According to r²SCAN, an O atom (bonded to 2 In and 2 Zn; 2.70 Å from the defect) at an O vacancy holding one H (charge -1; as H on metal; the missing O was bonded to 2 In and 1 Ga; nearest metals In at 1.6 Å, In at 2.0 Å, In at 2.9 Å, In at 3.5 Å and Ga at 3.5 Å) in low-density a-InGaZnO4 (ρ = 5.24 g/cm³) (remark: such values missed their lab check; a learned potential made the glass; metals trap two of the electrons, and in HSE06 such forms are almost never as stable as charge +1) has a ¹⁷O C_Q of -2.34 MHz and a quadrupolar asymmetry of 0.55.